Simulation summary

crystal, system, functional, remark, result
β-Si₃N₄(0001) with 6.0 × 10¹⁴ cm⁻² OH and 6.0 × 10¹⁴ cm⁻² NH, "reaction O-H* + Ru(dmpd)2 → O-Ru(dmpd)* + Hdmpd (Ru(dmpd)2 = bis(2,4-dimethylpentadienyl)ruthenium), at a gas pressure of 10 Pa, in a 1.50 nm² simulation cell", transition-state theory on optB88-vdW//r²SCAN+rVV10, r2SCAN+rVV10 missed its lab check on sticking probabilities; a lower path may exist; the saddle may be that of another motion; the slab has a lower form, activation energy for reaction out of the adsorbed state from the Arrhenius equation at 250 °C 0.90 eV; base-10 logarithm of the unimolecular rate constant from the adsorbed state in s⁻¹ at 250 °C 4.2; common logarithm of the rate coefficient for the reverse process (per second) at 250 °C 8.7; log10 of the fraction of impinging molecules that react at 250 °C -5.2
O-terminated TiN(111) with 1 ML O on the sites of the next N layer and H on 1/3 of the O atoms, "reaction O-H* + Si(nPr)(OMe)3 → O-Si(nPr)(OMe)2* + MeOH (Si(nPr)(OMe)3 = trimethoxy(propyl)silane), at a gas pressure of 10 Pa, in a 0.93 nm² simulation cell", transition-state theory on rev-vdW-DF2//r²SCAN+rVV10, this method missed its lab check on sticking probabilities; includes a surface proton's move, activation energy for reaction out of the adsorbed state from the Arrhenius equation at 250 °C 0.90 eV; base-10 logarithm of the unimolecular rate constant from the adsorbed state in s⁻¹ at 250 °C 0.8